Calculated properties

With HSEsol, we obtain for CaAl2Se4 (R-3m, no. 166) a theoretical band gap of 1.65 eV.
Calculations on Li7Ni3O10 (C2/m, no. 12) with r2SCAN+U yield a theoretical band gap of 0.16 eV.
With HSE06, we obtain for Ac2O2Te (P-3m1, no. 164) a theoretical band gap of 1.96 eV.
With HSE06, we obtain for Ca2ThS3 (P-3m1) a theoretical band gap of 0.00 eV.
In experiments on Tl3PS4 (Pnma), the band gap is 2.2 eV (from P K emission and absorption edges, error 0.3 eV, X-ray emission and absorption). With HSE06, we obtain for Tl3PS4 (Cmc2_1, no. 36) a theoretical band gap of 2.46 eV.
With evGW0, we obtain for Na2HfS3 (C2/m, no. 12) a theoretical band gap of 3.82 eV.
Calculations on ThIrBr (P-3m1, no. 164) with r2SCAN+rVV10 yield a theoretical band gap of 0.86 eV.
With HSE06, we obtain for Sr2HfO4 (Cmce) a theoretical band gap of 5.48 eV.
Calculations on double perovskite La2CoPtO6 with r2SCAN+U yield a theoretical band gap of 2.24 eV.
Calculations on Ba6PbSn2 (P-62m, no. 189) with HSE06 yield a theoretical band gap of 0.00 eV.
Calculations on CaYAsTe (P2_1/m, no. 11) with PBE yield a theoretical band gap of 0.36 eV.
With r2SCAN, we obtain for AgAuS (I4_1/amd, no. 141) a theoretical band gap of 1.96 eV.
Calculations on Pb2MgF6 (P-3m1, no. 164) with HSE06 yield a theoretical band gap of 6.08 eV.
With r2SCAN, we obtain for K3Ni2O4 (Cmcm) a theoretical band gap of 0.00 eV.
Calculations on Cs2TlYI6 (Fm-3m, no. 225) with HSEsol yield a theoretical band gap of 3.73 eV.
Calculations on LaTe2 (P4/nmm, no. 129) with r2SCAN yield a theoretical band gap of 0.00 eV.
In experiments on BaAg2SiSe4 (tetragonal, I-42m), the band gap is 1.83 eV. With HSE06, we obtain for BaAg2SiSe4 (I222) a theoretical band gap of 1.22 eV.
With r2SCAN+rVV10, we obtain for Au2ThCl6 (Ibam, no. 72) a theoretical band gap of 2.38 eV.
In the lab, NaNbO3 (orthorhombic perovskite, Pbcm) shows a band gap of 3.45 eV. With r2SCAN, we obtain for NaNbO3 (I4/mcm, no. 140) a theoretical band gap of 2.28 eV.
Calculations on scheelite-type PbMoO4 with HSE06+D3 yield a theoretical band gap of 3.77 eV.
Calculations on Li5CuO4 (P2/c, no. 13) (no spin) with r2SCAN yield a theoretical band gap of 1.10 eV.
With r2SCAN+U, we obtain for Li2Fe3RuO8 (P6_3mc, no. 186) a theoretical band gap of 1.07 eV.
In experiments on RuP4 (r, CdP4 type, P21/c), the band gap is 0.38 eV (powder, 300 to 500 K, thermal gap, twice the resistivity activation energy, resistivity vs temperature). Calculations on RuP4 (P4_12_12, no. 92) with HSE06 yield a theoretical band gap of 1.50 eV.
With PBE, we obtain for Mn2Fe7Pt3Si8 (Pmmm, no. 47) a theoretical band gap of 0.00 eV.